Calculated properties

PtPdV6Si4 [Pm] by r2SCAN meta-GGA -> density 7.444 g/cm³, mean distance to the nearest neighbour 2.465 Å, lattice constant a 5.248 Å, lattice constant b 4.039 Å, lattice constant c 7.599 Å, β of the conventional cell 94.85 °
Ca3Al3Sn2SbO14 [P321] by optB88-vdW -> calculated band gap 2.85 eV
TlInO2 [Ima2] by DFT (PBEsol) -> hole mass (harmonic mean over directions) 1.001 m_e
In2GeTe [I-42d] by r2SCAN meta-GGA -> formation energy -0.25 eV/atom
ZrNb2Ti3Ge2Si [Amm2], (010) plane strained biaxially by +2.4% by HSE06 hybrid DFT -> calculated band gap 0.00 eV
ordered Sn0.5Ge0.5In2Se4 [R3m] by MACE-MPA-0 (machine-learned potential) -> lowest optical phonon at the zone centre (negative if imaginary) 20.62 cm⁻¹
ZrTa2SiC4 [P3m1] by HSE06 hybrid DFT -> lowest optical phonon at the zone centre (negative if imaginary) 65.79 cm⁻¹
C4S6 [P21/c], (010) in-plane biaxial strain of -3%, no out-of-plane cell relaxation by DD-RSH-CAM -> calculated band gap 3.11 eV
Co6CuAu [P2/m] by PET-OMat-S (machine-learned potential) -> formation energy 0.17 eV/atom
WNi7 [Fm-3m] by TM (remark: doubtful) -> volume 11.1 Å³/atom
Fe3Co4Sn [P4/mmm], on the lattice of Fe3Co4Ge by DFT (PBEsol) -> calculated band gap 0.00 eV
GaBP2 [R3m] by revTPSS -> hole mass (harmonic mean over directions) 0.276 m_e
ZrRh4Ga3 [R-3m], (0001) plane strained biaxially by -2% by PET-MAD-S 1.6 (machine-learned potential) -> energy relative to the unstrained cell 9.510 meV/atom, mean in-plane stress, positive in tension -5.158 GPa
CuNbO3 [P21/c] by DFT (PBEsol) (remark: doubtful) -> static dielectric constant 44.3
NpCo2Ge2 [I4/mmm] by r2SCAN+SOC -> magnetic moment 0.84 μB/atom
In4PbGe3Te4 [Pm], +1.5% biaxial strain in the (001) plane by r2SCAN+D3(BJ) -> energy relative to the unstrained cell 3.296 meV/atom, mean in-plane stress, positive in tension 1.065 GPa